Computed values

[r²SCAN molecular dynamics] p(2×2)-reconstructed Si(100) slab (initially adsorbate-free, tilted dimers) with HCl added at an areal density of 6.8 nm⁻², recoil ejection of Si2HCl3 from the surface, single trajectory, recoil energy 23.22 eV, whole Si2HCl3 group kicked along the outward surface normal, 2 Si–Si bonds to the surface, group's Si atom 3.16 Å below the topmost atom, 1.18 nm² cell, 0 K: Δz(Si2HCl3, t = 75.73 fs) = 3.53 Å, Δz(Si2HCl3, t = 87.21 fs) = 4.02 Å, Δz(Si2HCl3, t = 101.1 fs) = 4.55 Å